Formula, Symmetry, Case, Method, Remark, Result
"BCl3 on MgO(111) after fluorination, bearing 13.1 bridging F per square nanometre", -, "not dissociated, surface concentration 1.09E14 cm-2", r2SCAN+rVV10, -, shortest nonbonded Cl···Mg distance between adsorbate Cl and surface Mg 3.91 angstrom; largest change in d(B–Cl) from the free to the adsorbed molecule 0.001 angstrom
SiH3N(CH3)2 adsorbed on Ni-terminated δ-Ni2Si(100) (axes b < a < c) precovered with 22.9 Ni per nm², -, surface cell area 1.05 nm², optB88-vdW//rev-vdW-DF2, the same calculation in rev-vdW-DF2 missed its lab check on clean surfaces; a pose with a barely broken bond is lower; an adsorbed state may be short-lived; it may split as it lands; the clean surface was searched harder than the layer, ΔΔE_ads vs. clean surface (positive = weaker binding) 0.19 eV
AlI3* on Al-terminated D0₂₃ (tI16) ZrAl3(110), -, -, RPBE//rev-vdW-DF2, "the same calculation in rev-vdW-DF2 missed its lab check; some starts fell apart, so it may be short-lived", "adsorbate binding energy (negative = attractive) -1.51 eV; ΔEf (vs. Al(s), HI(g), H2(g)) -4.18 eV"
interstitial O in amorphous In-Ga-Zn oxide (In:Ga:Zn = 10:1:1), -, "at a site where it rests at charge 0 as a peroxide ion, with O bonded to In at 2.23 Å, In at 2.25 Å, and O bonded to Zn at 1.97 Å, In at 2.26 Å, In at 2.41 Å", r2SCAN, "a learned potential made the glass; not checked against measurements, and a related check on crystals missed; a single hole may be bound too weakly; one site in one model", charge-state transition level (1-/2-) under the CBM 0.44 eV; charge-state transition level (1-/2-) referenced to the VBM 0.59 eV
amorphous Ga-Zn-O with Ga:Zn = 2:1, -, "O atom (bonded to 2 Ga and 1 Zn; 3.34 Å from the defect) at an O vacancy with one H 2.5 Å away (charge -1; as H on metal; the missing O was bonded to 2 Ga and 2 Zn; the metals nearest to the vacant site are Zn at 1.6 Å, Ga at 2.1 Å, Ga at 2.2 Å, Zn at 2.4 Å and Ga at 3.6 Å)", r2SCAN, "not checked against measurements; a learned potential made the glass; metals trap two of the electrons; without the cell's charged background, about 0.2 eV higher per unit of positive charge; with the core hole its sign may differ", initial-state O 1s core-level shift (CLS) from the mean O binding energy in the defect-free film 0.10 eV; initial-state ΔBE(O 1s) vs. the same atom without the defect 0.13 eV
β-Si3N4, P63/m, "Al on Si's site next to Si on N's site, in its lowest form at each charge", DD-r2SCAN, not checked against measurements, "V_rel (q = +2, EF = VBM) 9.4 Å3; relaxation volume for q = +2, EF at the CBM 13.9 Å3; formation energy shift per percent of tensile biaxial (001) strain, q = +2, at EF = EV -386 meV/%; strain derivative of the defect formation energy for uniaxial stress along [100] (tensile strain positive), charge state +2, EF at the VBM, minimum over defect orientations -264 meV/%; maximum strain derivative of the defect formation energy over orientations, uniaxial tension along [100], charge state +2, Fermi level at the VBM 93 meV/%"
reaction AlH3(N(CH3)3)* → AlH3* + N(CH3)3* on Ru(0001) precovered with 2.5 acac per nm², -, "1.59 nm² cell, acac: acetylacetonate", harmonic transition-state theory on rev-vdW-DF2, "this method missed its lab check on clean surfaces' barriers; the barrier may be too high, as the path starts above the reactants' lowest state; only an estimate, as no saddle converged; may be too fast, as any rise to the separated fragments isn't counted", log10 of the forward rate coefficient in s⁻¹ at 200 °C -7.5; log10 of the forward rate coefficient in s⁻¹ at 300 °C -3.7; log10 of the forward rate coefficient in s⁻¹ at 400 °C -1.1; decadic logarithm of the reactive sticking coefficient at 300 °C in the absence of blocking by the layer 0.0
hydroxylated (001) surface of monoclinic ZrO2 with 7.5 bridging OH groups per nm², -, "Zr atom (in C6H18N3Zr; bonded to 3 N, and to 3 O of the surface) of the adsorbed product of the step O-H* + Zr(NMe2)4 → O-Zr(NMe2)3* + HNMe2, coverage 0.93 × 10¹⁴ cm⁻²", r2SCAN ΔSCF on r2SCAN+rVV10 geometries, "its lab check passed, but had no case like this; its calibration, in a metal, may not carry over; the product may have lower forms; less sure for a transition metal in a compound", "Zr 3d5/2 core-level binding energy (CLBE, from the surface's pre-adsorption vacuum level, aligned to one measured peak) 185.64 eV"
amorphous SiO2 with 4.1 OH per nm², -, "etch step (*O)3SiF + HF(g) + NH3(g) → (*O)2SiF2 + *OH + NH3(g) (HF breaking the Si-O back bond, with NH3 as the proton's relay), at a site where one Si atom starts bonded to F at 1.59, O at 1.60, O at 1.63, O at 1.63 Å, 1.45 nm² cell", rev-vdW-DF2//r2SCAN+rVV10, "not checked against measurements; a better way to the gas may need less; one patch of a glass that a learned potential made; one site of one small amorphous model; the reference surface relaxed to a lower form; the surface is metastable, as it has a lower form", reaction energy of the product desorption step 0.74 eV
amorphous oxide with a metal composition of In:Ga:Zn = 1:3:6, -, "84 O atoms, quenched sample no. 7, free of defects", r2SCAN, such values missed their lab check; a learned potential made the glass, average magnitude of the ¹⁷O quadrupole coupling constant C_Q over all O atoms 3.85 MHz; site-averaged magnitude of the ¹⁷O NMR quadrupolar coupling C_Q (48 sites with 3 metal atoms in the first coordination shell) 4.84 MHz; site-averaged magnitude of the ¹⁷O NMR quadrupolar coupling C_Q (35 sites with 4 metal atoms in the first coordination shell) 2.50 MHz
amorphous InGaZnO4 with 6.9 OH per nm², -, "surface O atom (bonded to Ga, and to Hf of the adsorbate; 0.5 Å below the adsorbate-free surface's top heavy atom) beside the adsorbed product of the step O-Hf(NMe2)3* + H2O → O-Hf(NMe2)2(OH)* + HNMe2 (earlier: Hf(NMe2)4 binds at O-H and loses NMe2 as HNMe2), coverage 0.86 per nm²", r2SCAN ΔSCF on r2SCAN+rVV10 geometries, "its lab check passed, but had no case like this; one small patch, and a learned potential made the glass; the surface is metastable, as it has a lower form; the product may have lower forms", "O 1s core-level binding energy (CLBE, from the surface's pre-adsorption vacuum level, aligned to one measured peak) 535.09 eV; O 1s chemical shift referenced to the substrate's own O 1s line 0.54 eV; O 1s BE shift from the substrate line (initial-state part only) 0.11 eV; O 1s final-state shift vs. the substrate line 0.43 eV"
rhombohedral AlLaO3, #167, "Ca–Ca complex (Ca_La–Ca_La), lowest formation energy configuration for each q", DD-r2SCAN, "rough, as the host's stress is far from linear; the supercell may bias an open shell's anisotropy; not checked against measurements", "formation energy shift per percent of tensile biaxial (001) strain, q = +1, at EF = EV 60 meV/%; strain derivative of the defect formation energy for uniaxial stress along [100] (tensile strain positive), charge state +1, EF at the VBM, minimum over defect orientations -17 meV/%; maximum strain derivative of the defect formation energy over orientations, uniaxial tension along [100], charge state +1, Fermi level at the VBM 56 meV/%"
the gas-phase oxidative addition Ru(chd)(CO)2 + GeH4 → RuH(GeH3)(chd)(CO)2, -, "chd: 1,3-cyclohexadiene", ωB97X-D3(BJ), "a species has a lower, rearranged form", change in entropy from reactants to products at 298 K and 1 bar -155.0 J/(mol K); vibrational zero-point term in ΔrH 7.7 kJ mol⁻¹
"aqueous conversion of [Sn(SO4)(OH)(H2O)2]⁻ (distorted seesaw, singlet, ligand bound by 1 sulfuryl O) to [Sn(SO4)(OH)]⁻ (trigonal pyramidal, singlet, ligand bound by 2 sulfuryl O)", -, "balanced by liquid water; ligand, in any protonation state: sulfate", ωB97M-V/SMD//B3LYP-D4 with no outer waters, not checked against measurements, standard free energy change ΔG° at 25 °C -9.4 kJ mol⁻¹
cubic Y2O3, -, "diffusion of the N_O-V_O complex, path: the lowest for long-range travel, charge -1", HSE06, a rival form or path lies close; not checked against measurements, "lowest principal value of the migration dipole tensor, P_saddle − ⟨P_ground⟩ with the ground state averaged over its orientations (positive when it dilates the lattice) -2.6 eV; middle eigenvalue of ΔP = P_saddle − ⟨P_ground state⟩, with ⟨ ⟩ the average over orientations (positive for lattice expansion) 1.8 eV; maximum eigenvalue of the elastic dipole difference P_saddle − ⟨Pgs⟩, with ⟨ ⟩ the average over orientations (positive = expansive) 5.5 eV"
α-Ga2O3, #167, substitutional K on the Ga site (K_Ga), DD-RSH-CAM, the host's gap may be too wide, charge-state transition level (1+/0) referenced to the VBM 2.14 eV; donor ionization energy (1+/0) 3.76 eV; acceptor ionization energy (0/1-) 2.49 eV; charge-state transition level (0/1-) under the CBM 3.41 eV; charge-state transition level (1-/2-) referenced to the VBM 2.89 eV; charge-state transition level (1-/2-) under the CBM 3.01 eV
orthorhombic (Pca2_1) Hf0.5Zr0.5O2(111) ferroelectric capacitor with Ru(0001) electrodes at zero bias, -, "6 cation planes thick, ordered alloy, hcp Ru strained to fit the film, abrupt single-domain model, polarization counted from cubic fluorite, with Mg in place of all the outermost cations and 1 O removed for each outermost cation at its top interface, polarized toward the top interface", r2SCAN+rVV10, the same calculation in HSE06 missed its lab check, φBn at the interface where P points from the electrode into the film 1.71 eV; electron Schottky barrier height with polarization pointing toward the interface 2.25 eV; EF − EV at the interface that the polarisation points away from 2.80 eV; hole barrier Φh at the interface with positive bound polarization charge 2.25 eV
"magnesium- and zirconium-codoped wurtzite AlN, with 16.7% and 16.7% of cation sites occupied, respectively", -, "Al32Mg8Zr8N48 SQS (one configuration), (0001) film strained biaxially by +1%, homogeneous +P to -P or reverse switching through the layered hexagonal structure", PBEsol, the same calculation in r2SCAN+rVV10 missed its lab check; real films switch at far lower fields, "homogeneous-switching coercive field from the path's steepest slope, forward 17.0 MV/cm; Ec,int from the path's maximum slope, backward direction 16.5 MV/cm"
rutile GeO2, P42/mnm, "As on Ge's site next to As on Ge's site, charge +1, spin 1/2, about C2v symmetry, nucleus: Ge with 6 O at 1.85 to 1.92 Å, 2.87 Å from the atom with the most spin", r2SCAN on HSE06 geometries, this charge is never the stable one, germanium-73 quadrupole coupling constant (QCC) 16.6 MHz; ∫(ρ↑ − ρ↓) dV over the atom's Voronoi cell 0.008 electrons
bare TiN(100), -, "surface Ti atom (bonded to 5 N, and to N of the adsorbate; level with the adsorbate-free surface's top heavy atom; one of 3 alike) beside intact adsorbed Hf(NEtMe)4, coverage 0.56 per nm²", r2SCAN ΔSCF on r2SCAN+rVV10 geometries, "its lab check passed, but had no case like this; its calibration, in a metal, may not carry over", "binding energy of the Ti 2p3/2 photoemission line (zero at the Fermi level, calibrated using one measured line) 454.89 eV"
"hydroxylated monoclinic HfO2(-111) slab carrying 2.3 terminal OH groups, 2.3 bridging OH groups and 2.3 H2O molecules per square nanometer of surface", -, "surface O atom (bonded to 2 H and Hf; donating an H bond to O; 0.2 Å below the adsorbate-free surface's top heavy atom) beside intact adsorbed MoO2Cl2, coverage 0.76 × 10¹⁴ cm⁻²", HSE06 ΔSCF on r2SCAN+rVV10 geometries, "its lab check passed, but had no case like this; a bond of the surface opens", "O 1s core-level binding energy (CLBE, from the surface's pre-adsorption vacuum level, aligned to one measured peak) 538.45 eV; O 1s chemical shift referenced to the substrate's own O 1s line 3.73 eV"
F_O defect in a-In-Zn-O (In/Zn = 1/1), -, "Fermi level at the conduction band edge, reference states ½F2 and ½O2, oxygen site with original nearest neighbors Zn (1.97 Å) and In (2.17, 2.17, 2.22 Å)", HISS, a learned potential made the glass; not checked against measurements; one site in one model, "E_form, charge state +1 -2.03 eV"
amorphous oxide with a metal composition of In:Ga:Zn = 2:1:3, -, "O atom (bonded to 4 Zn at 1.99 to 2.03 Å), quenched sample no. 6, free of defects", HSE06 on r2SCAN geometries, such values missed their lab check; a learned potential made the glass, ¹⁷O NMR quadrupolar coupling parameter C_Q -2.98 MHz
Ti-doped orthorhombic Pbcn HfO2 with 6.25% of cation sites doped, -, "in-plane cell vectors of the polar phase's (001) plane scaled by +1% biaxial strain, own orientation of lowest energy, one special quasi-random Hf30Ti2O64 cell", r2SCAN, not checked against measurements, energy relative to the polar orthorhombic Pca2_1 film 50.6 meV per formula unit
N on O's site near the interface of amorphous SiO2 on amorphous InGaZnO4, -, 1.1 Å into the amorphous InGaZnO4 from interface 2, HISS, one site in one model; a metastable level in HSE06; the same calculation in HSE06 missed its lab check, Fermi level above the amorphous InGaZnO4 VBM at which charge states 0 and -1 have equal formation energy 1.88 eV
bare (111)-oriented Ir, -, "band of the symmetric Ga-C stretch of CH3 bonded to Ga (one mode per cell) at the reacting site after the step GaMe3 → GaMe2* + Me*, cell area 1.0 nm²", PBEsol, such values missed their lab check in r2SCAN+rVV10; the product may have lower forms, harmonic normal-mode frequency 500 1/cm
the reaction Al(EtCp)(CH3)* → Al(CH3)* + (EtCp)* on Al-terminated Ni2Al3(10-11), -, -, RPBE//rev-vdW-DF2, "this method puts whole depositions too far uphill; an adsorbate's ring lies on the surface, and has nearly left its metal", reaction energy with each species adsorbed separately -1.07 eV
otherwise hydrogen-covered diamond (111) surface, -, "reaction Br* + H* → HBr(g) (recombinative desorption) at two neighbouring top atoms (C-Br and C-H), 0.88 nm² supercell", r2SCAN+rVV10, "a structure isn't fully relaxed; its k-points omit Γ, so the gap may be too wide", theoretical electronic gap of the thin slab model with its surface states following the reaction and release of any volatile product 2.10 eV
"(2×1)-reconstructed Si(100) surface with one H per dimer atom, of which 5.1 per nm² are then replaced with Br", -, "recoil ejection of SiBr from the surface, single 17.54 eV recoil event, entire SiBr fragment knocked perpendicularly away from the surface, initially held by 3 Si–Si bonds with its Si atom 2.08 Å lower than the highest atom, lateral cell area 1.18 nm², 0 K", r2SCAN molecular dynamics, -, ΔE_pot(t = 9.35 fs) 0.92 eV; ΔE_pot(t = 19.14 fs) 2.72 eV; ΔE_pot(t = 29.24 fs) 4.46 eV; ΔE_pot(t = 39.75 fs) 5.53 eV; ΔE_pot(t = 52.6 fs) 6.59 eV; ΔE_pot(t = 64.23 fs) 7.56 eV
perovskite-type SrTiO3/SrZrO3 superlattice with (110) interfaces, -, "1/3 stacking of cation planes, stress-free, space group P21, pseudocubic axes a ≤ b, single domain, 0 K, fixed strain", PBEsol, "not checked against measurements; the cell is polar, so this may be a frozen ferroelectric's response; omits the quantum motion that keeps real SrTiO3 non-polar", mean static dielectric constant ε0 41.7; out-of-plane static dielectric constant 48.9; static relative permittivity along the a axis 45.7; b-axis static dielectric constant 46.0; static relative permittivity along the c axis 33.4
AlN, -, "O–B complex (O_N–B_Al), charge -1, C1 but nearly Cs symmetry, local vibrational mode: the only one, in a phonon gap", RPBE at r2SCAN's lattice, "its lab check passed, but had no case like this", mode frequency (harmonic) 607 1/cm
Ti-substituted Hf0.75Zr0.25O2 with the tetragonal P42/nmc structure and an Ti cation fraction of 6.25%, -, "unstressed, disorder represented by a single Hf23Zr7Ti2O64 quasirandom cell", HSE06, "not checked against measurements; the tetragonal cell is distorted, and is tetragonal only on average", "shortest edge length of the pseudo-cubic unit cell 5.061 angstrom; pseudocubic lattice parameter bpc, with apc ≤ bpc ≤ cpc 5.061 angstrom; max(apc, bpc, cpc) 5.206 angstrom"